tetragonal BaPb3Br4F4 (P4mm, No. 99)
functional: r2SCAN
distance between the nearest lead and fluorine atoms: 2.56 Å
distance between the nearest barium and fluorine atoms: 2.63 Å
distance between the nearest lead and bromine atoms: 3.24 Å
distance between the nearest barium and bromine atoms: 3.30 Å